Simulation summary

a-Ta-Pb-Ti-Ge-O (cation ratio Ta:Pb:Ti:Ge = 56:29:8:7) was studied in r2SCAN+rVV10 (remark: a learned potential made the glass), where its Born effective charge averaged over Ge atoms equals 3.92 e, its Born effective charge averaged over O atoms equals -2.47 e, its Born effective charge averaged over Pb atoms equals 3.22 e, its Born effective charge averaged over Ta atoms equals 5.88 e and its Born effective charge averaged over Ti atoms equals 4.62 e.
amorphous Ge30Te36Se34 was studied in r2SCAN+rVV10 (remark: a learned potential made the glass), where its Born effective charge averaged over Ge atoms equals 2.32 e, its Born effective charge averaged over Se atoms equals -1.59 e and its Born effective charge averaged over Te atoms equals -0.39 e.
Within r2SCAN+rVV10, amorphous germanium-sulfur (21 at.% Ge and 79 at.% S) (remark: a learned potential made the glass) is found to have a Born effective charge averaged over Ge atoms of 2.39 e and a Born effective charge averaged over S atoms of -0.64 e.
Within r2SCAN+rVV10, a-Hf-Nb-O (cation ratio Hf:Nb = 61:39) (remark: a learned potential made the glass) is found to have a Born effective charge averaged over Hf atoms of 5.18 e, a Born effective charge averaged over Nb atoms of 5.85 e and a Born effective charge averaged over O atoms of -2.48 e.
amorphous Si57Ca24Ba19 oxide was studied in r2SCAN+rVV10 (remark: a learned potential made the glass), where its Born effective charge averaged over Ba atoms equals 2.62 e, its Born effective charge averaged over Ca atoms equals 2.34 e, its Born effective charge averaged over O atoms equals -1.79 e and its Born effective charge averaged over Si atoms equals 3.06 e.
Within r2SCAN+rVV10, a-Hf24.6Y12.3Al4.1O29.5N29.5 (remark: a learned potential made the glass) is found to have a Born effective charge averaged over Al atoms of 2.80 e, a Born effective charge averaged over Hf atoms of 4.61 e, a Born effective charge averaged over N atoms of -3.20 e, a Born effective charge averaged over O atoms of -2.64 e and a Born effective charge averaged over Y atoms of 3.84 e.
Within r2SCAN+rVV10, amorphous Sr-doped Al2O3 (5 cation % Sr) (remark: a learned potential made the glass) is found to have a Born effective charge averaged over Al atoms of 2.76 e, a Born effective charge averaged over O atoms of -1.86 e and a Born effective charge averaged over Sr atoms of 2.49 e.
Within r2SCAN+rVV10, a-Y-Si-Lu-Hf-O (cation ratio Y:Si:Lu:Hf = 41:22:21:16) (remark: a learned potential made the glass) is found to have a Born effective charge averaged over Hf atoms of 4.62 e, a Born effective charge averaged over Lu atoms of 3.61 e, a Born effective charge averaged over O atoms of -2.20 e, a Born effective charge averaged over Si atoms of 3.23 e and a Born effective charge averaged over Y atoms of 3.74 e.
Within r2SCAN+rVV10, a-Ga-Ge-In-Zn-O (cation ratio Ga:Ge:In:Zn = 29:29:29:13) (remark: a learned potential made the glass) is found to have a Born effective charge averaged over Ga atoms of 2.95 e, a Born effective charge averaged over Ge atoms of 3.42 e, a Born effective charge averaged over In atoms of 3.24 e, a Born effective charge averaged over O atoms of -1.94 e and a Born effective charge averaged over Zn atoms of 2.15 e.
Within r2SCAN+rVV10, amorphous germanium-selenium-sulfur (8 at.% Ge, 61 at.% Se and 31 at.% S) (remark: a learned potential made the glass) is found to have a Born effective charge averaged over Ge atoms of 2.47 e, a Born effective charge averaged over S atoms of -0.53 e and a Born effective charge averaged over Se atoms of -0.05 e.
Within r2SCAN+rVV10, a-Hf-Ba-Al-O (cation ratio Hf:Ba:Al = 66:18:16) (remark: a learned potential made the glass) is found to have a Born effective charge averaged over Al atoms of 2.85 e, a Born effective charge averaged over Ba atoms of 2.81 e, a Born effective charge averaged over Hf atoms of 4.68 e and a Born effective charge averaged over O atoms of -2.33 e.
amorphous germanium-selenium-sulfur (28 at.% Ge, 49 at.% Se and 23 at.% S) was studied in r2SCAN+rVV10 (remark: a learned potential made the glass), where its Born effective charge averaged over Ge atoms equals 2.41 e, its Born effective charge averaged over S atoms equals -1.31 e and its Born effective charge averaged over Se atoms equals -0.76 e.
Within r2SCAN+rVV10, a-ITO (In:Sn = 66:34) (remark: a learned potential made the glass) is found to have a Born effective charge averaged over In atoms of 3.29 e, a Born effective charge averaged over O atoms of -2.11 e and a Born effective charge averaged over Sn atoms of 4.02 e.
Within r2SCAN+rVV10, a-Si24.3B12.5O55N8.2 (remark: a learned potential made the glass; the cells have voids) is found to have a Born effective charge averaged over B atoms of 2.14 e, a Born effective charge averaged over N atoms of -1.88 e, a Born effective charge averaged over O atoms of -1.62 e and a Born effective charge averaged over Si atoms of 3.20 e.
Within r2SCAN+rVV10, amorphous Ta76Si24 oxide (remark: a learned potential made the glass) is found to have a Born effective charge averaged over O atoms of -2.30 e, a Born effective charge averaged over Si atoms of 3.96 e and a Born effective charge averaged over Ta atoms of 5.99 e.
a-Si-Al-Ti-O (cation ratio Si:Al:Ti = 58:33:9) was studied in r2SCAN+rVV10 (remark: a learned potential made the glass), where its Born effective charge averaged over Al atoms equals 2.73 e, its Born effective charge averaged over O atoms equals -1.71 e, its Born effective charge averaged over Si atoms equals 3.28 e and its Born effective charge averaged over Ti atoms equals 3.71 e.
Within r2SCAN+rVV10, a-Ca-Si-O (cation ratio Ca:Si = 50:50) (remark: a learned potential made the glass) is found to have a Born effective charge averaged over Ca atoms of 2.35 e, a Born effective charge averaged over O atoms of -1.79 e and a Born effective charge averaged over Si atoms of 3.01 e.
Within r2SCAN+rVV10, amorphous N49Si46B5 at 2.811 g/cm³ (remark: a learned potential made the glass) is found to have a Born effective charge averaged over B atoms of 1.76 e, a Born effective charge averaged over N atoms of -2.68 e and a Born effective charge averaged over Si atoms of 2.69 e.
Within r2SCAN+rVV10, a-Al-Zr-Ta-Nb-O (cation ratio Al:Zr:Ta:Nb = 38:24:21:17) (remark: a learned potential made the glass) is found to have a Born effective charge averaged over Al atoms of 3.12 e, a Born effective charge averaged over Nb atoms of 5.69 e, a Born effective charge averaged over O atoms of -2.30 e, a Born effective charge averaged over Ta atoms of 5.93 e and a Born effective charge averaged over Zr atoms of 5.12 e.
Within r2SCAN+rVV10, a-Ta-Al-Ba-O (cation ratio Ta:Al:Ba = 71:18:11) (remark: a learned potential made the glass) is found to have a Born effective charge averaged over Al atoms of 3.17 e, a Born effective charge averaged over Ba atoms of 2.90 e, a Born effective charge averaged over O atoms of -2.32 e and a Born effective charge averaged over Ta atoms of 5.78 e.
a-Hf-Al-La-O (cation ratio Hf:Al:La = 51:34:15) was studied in r2SCAN+rVV10 (remark: a learned potential made the glass), where its Born effective charge averaged over Al atoms equals 2.91 e, its Born effective charge averaged over Hf atoms equals 4.79 e, its Born effective charge averaged over La atoms equals 4.20 e and its Born effective charge averaged over O atoms equals -2.31 e.
amorphous germanium-antimony-tellurium-selenium (25 at.% Ge, 17 at.% Sb, 14 at.% Te and 44 at.% Se) was studied in r2SCAN+rVV10 (remark: a learned potential made the glass), where its Born effective charge averaged over Ge atoms equals 2.29 e, its Born effective charge averaged over Sb atoms equals 2.65 e, its Born effective charge averaged over Se atoms equals -1.87 e and its Born effective charge averaged over Te atoms equals -1.46 e.
amorphous Zr50La30Hf20 oxide was studied in r2SCAN+rVV10 (remark: a learned potential made the glass), where its Born effective charge averaged over Hf atoms equals 5.04 e, its Born effective charge averaged over La atoms equals 4.29 e, its Born effective charge averaged over O atoms equals -2.59 e and its Born effective charge averaged over Zr atoms equals 5.03 e.
Within r2SCAN+rVV10, amorphous B63Ca37 oxynitride with 24% N (remark: a learned potential made the glass) is found to have a Born effective charge averaged over B atoms of 2.03 e, a Born effective charge averaged over Ca atoms of 2.38 e, a Born effective charge averaged over N atoms of -2.04 e and a Born effective charge averaged over O atoms of -1.78 e.
amorphous Si81K13Ti6 oxide was studied in r2SCAN+rVV10 (remark: a learned potential made the glass; the cells have voids), where its Born effective charge averaged over K atoms equals 1.19 e, its Born effective charge averaged over O atoms equals -1.66 e, its Born effective charge averaged over Si atoms equals 3.22 e and its Born effective charge averaged over Ti atoms equals 3.64 e.
Within r2SCAN+rVV10, amorphous arsenic-selenium-sulfur (27 at.% As, 43 at.% Se and 30 at.% S) (remark: a learned potential made the glass) is found to have a Born effective charge averaged over As atoms of 1.79 e, a Born effective charge averaged over S atoms of -0.90 e and a Born effective charge averaged over Se atoms of -0.51 e.
Within r2SCAN+rVV10, a-B-Si-Zn-P-O (cation ratio B:Si:Zn:P = 50:29:14:7) (remark: a learned potential made the glass) is found to have a Born effective charge averaged over B atoms of 2.25 e, a Born effective charge averaged over O atoms of -1.58 e, a Born effective charge averaged over P atoms of 3.46 e, a Born effective charge averaged over Si atoms of 3.27 e and a Born effective charge averaged over Zn atoms of 1.96 e.
amorphous tin-selenium (5 at.% Sn and 95 at.% Se) was studied in r2SCAN+rVV10 (remark: a learned potential made the glass), where its Born effective charge averaged over Se atoms equals -0.15 e and its Born effective charge averaged over Sn atoms equals 2.91 e.
Within r2SCAN+rVV10, amorphous Lu-doped HfO2 (13 cation % Lu) (remark: a learned potential made the glass) is found to have a Born effective charge averaged over Hf atoms of 4.96 e, a Born effective charge averaged over Lu atoms of 3.84 e and a Born effective charge averaged over O atoms of -2.48 e.
Within r2SCAN+rVV10, amorphous Hf45Si34Al11Y10 oxide (remark: a learned potential made the glass) is found to have a Born effective charge averaged over Al atoms of 2.92 e, a Born effective charge averaged over Hf atoms of 4.68 e, a Born effective charge averaged over O atoms of -2.10 e, a Born effective charge averaged over Si atoms of 3.44 e and a Born effective charge averaged over Y atoms of 3.82 e.
a-Hf-Si-Ta-O (cation ratio Hf:Si:Ta = 50:45:5) was studied in r2SCAN+rVV10 (remark: a learned potential made the glass), where its Born effective charge averaged over Hf atoms equals 4.65 e, its Born effective charge averaged over O atoms equals -2.07 e, its Born effective charge averaged over Si atoms equals 3.53 e and its Born effective charge averaged over Ta atoms equals 5.21 e.
amorphous In35Sn35Mg30 oxide was studied in r2SCAN+rVV10 (remark: a learned potential made the glass), where its Born effective charge averaged over In atoms equals 3.23 e, its Born effective charge averaged over Mg atoms equals 2.09 e, its Born effective charge averaged over O atoms equals -2.06 e and its Born effective charge averaged over Sn atoms equals 3.91 e.